Crystal & System & Theory & Remark & Activation barrier relative to the adsorbed reactant [eV] \\
\hline
reaction Mo(CH2CHCH2)Cp(CO)2* → Mo(CH2CCH2)Cp(CO)2* + H* on Mo(321) precovered with 6.6 CO per nm² & 1.67 nm² cell & rev-vdW-DF2 & this method missed its lab check on clean surfaces' barriers; an adsorbate's ring lies on the surface, and has nearly left its metal; the barrier may be far too high, as the path may not begin at the reactant's lowest pose & 0.74 \\
CH$_3$O(ads) → CH$_3$(ads) + O(ads) on CoSi$_2$(110) with mixed Co/Si termination & - & rev-vdW-DF2 & this method missed its lab check & 1.30 \\
the reaction SiHF* → SiF* + H* on Si-terminated Mo5Si3(110) & - & optB88-vdW//rev-vdW-DF2 & the same calculation in rev-vdW-DF2 missed its lab check; the barrier may be too low, as DFT didn't follow the whole path & 0.65 \\
CH$_3$C(CH)N* → CH$_3$CN* + CH* on the Ni/Si-terminated NiSi(010) surface (b < a < c) & - & optB88-vdW//rev-vdW-DF2 & the same calculation in rev-vdW-DF2 missed its lab check; the barrier may be too low, as DFT didn't follow the whole path & 1.30 \\